Simulation summary

compound  case  functional  remark  shortest Ti-Al distance [Å]  shortest Ti-Cu distance [Å]  expansion normal to the boundary, relative to the clean one [Å]
Ti substituting for Cu at the (211) twin boundary in θ-CuAl2  2.71 solute atoms per nm²  r²SCAN  may include another fault beside the boundary; a lower, rearranged form isn't counted; the solute changed the boundary's structure  2.45  2.47  0.03